{"compound": "Si-centred dangling bond with O₂Si back-bonds near the interface of SiO2 on Si(001), model #2", "system": "0.9 Å into the amorphous SiO2 from interface 1, total charge 0, reaction: Si-F + H2O → Si-OH + HF", "method": "r²SCAN+rVV10", "remark": "one path at one site in one model; the products have a lower arrangement; not checked against measurements", "energy of the final state relative to the neutral passivated site alone and H2O in the gas [eV]": -0.02}